Simulation summary

weberite Na2CuInF7 by r2SCAN meta-GGA -> electron effective mass 17.00 electron masses